Calculated properties

PBEsol+U run on InMnVF6 [P312], -2.4% uniaxial strain along [11-20] finished: largest on-site spin moment = 4.679 μB
HSE06 run on Ti6C2O [#136] finished: atomic volume = 12.6 Å³/atom
PBEsol run on ordered Hg0.5Zn0.5Se0.5Te0.5 [#160] finished: arithmetic mean of the Voigt and Reuss shear moduli = 18.79 GPa, Hill-averaged Young's modulus = 50.19 GPa, C11 = 80.16 GPa, C12 = 37.49 GPa, C13 = 33.59 GPa, C33 = 88.81 GPa
HSE06+D3 run on LaFCl2 [#194] finished: lattice parameter a = 4.158 angstrom, lattice parameter c = 13.11 angstrom, crystal density = 3.872 g cm⁻³, ⟨dNN⟩ = 2.692 angstrom, minimum distance from Cl to its nearest neighbors = 2.983 angstrom, longest Cl–X distance (X = first-shell neighbor) = 2.983 angstrom
LDA run on C5H5Cl3Ti [#11], at 2 GPa (remark: doubtful) finished: mh* (harmonic average over directions) = 3.721 m0
mBEEF run on ordered Sn0.25Ge0.75Te [#47] finished: optical reflectivity at a wavelength of 589 nm = 76.35 %, index of refraction at 589 nm = 3.151, imaginary part of the refractive index at 589 nm = 6.006, index of refraction at 193 nm = 1.812, imaginary part of the refractive index at 193 nm = 1.543
PBEsol+DMFT run on Zr2TiCN2 [#156], +3.6% shear strain between [0001] and [1-100] finished: maximum long-time d-shell magnetic moment in the paramagnetic phase = 0.062 μB, max. instantaneous d moment = 1.444 μB, quasiparticle mass enhancement factor m*/mb = 1.050
r2SCAN run on Ti3MnPd4 [#123] finished: theoretical band gap = 0.00 eV
HSE06 run on Cr2AgSe4 [#227], spins tetrahedral finished: magnetic moment = 0.00 μB per atom
PBEsol+DMFT run on Ta2FeCu [#123] finished: maximum long-time d-shell magnetic moment in the paramagnetic phase = 0.975 μB, max. instantaneous d moment = 1.906 μB, quasiparticle mass enhancement factor m*/mb = 2.162
LDA run on BaNi4InO7 [#216], spins tetrahedral finished: magnetic moment = 0.00 μB per atom
PBEsol+SOC run on In2CF2 [#164] finished: theoretical band gap = 0.00 eV
r2SCAN run on FeCoPt [#194], at 6 GPa finished: DOS within ~0.2 eV of EF = 0.276 states/eV per atom, spin polarization ratio near the Fermi energy = -7.19 %, largest on-site spin moment = 3.058 μB
ωB97X run on ordered Rb0.25Li0.75AlH [#6], on the lattice of RbLi3Ga4H4 finished: theoretical band gap = 3.99 eV
r2SCAN run on HfTi2Cr2N5 [#160], +2.4% biaxial strain in the (0001) plane finished: DOS within ~0.2 eV of EF = 0.266 states/eV per atom, spin polarization ratio near the Fermi energy = -11.11 %, largest on-site spin moment = 2.553 μB, strain energy = 19.05 meV per atom, mean biaxial stress (tension positive) = 12.67 GPa
PBEsol run on AgCuHgSiSe4 [I-4] finished: theoretical band gap = 0.00 eV